First-principles data

RPBE//rev-vdW-DF2 gives the cleavage of adsorbed SiH$_{2}$I$_{2}$ to adsorbed SiHI$_{2}$ plus adsorbed H on Ru/Si-terminated CsCl-type RuSi(110) precovered to 3.1 PF$_{3}$ per nm² (surface cell area 0.97 nm²) (remark: the clean surface's value is doubtful) a coverage-induced shift of the transition-state energy from its clean-surface value, both relative to the gas phase of 1.53 eV.